Compound, Symmetry, System, Theory, Remark, Result
ordered Sc0.4In0.4Al0.2N, R3m, at 8 gigapascals, DFT-r2SCAN, -, softest optical mode frequency at q = 0 (negative if unstable) 92.87 cm⁻¹; mean high-frequency relative permittivity 7.472; n∞ (orientational average) 2.733; signed birefringence (nε − nω) -0.034
Os4Al3Si, P4/mmm, constrained to the Fe4Al3Si lattice, DFT-HSE06, "doubtful: a control may not isolate what it is meant to, or may not be quite as described", softest optical mode frequency at q = 0 (negative if unstable) 105.0 cm⁻¹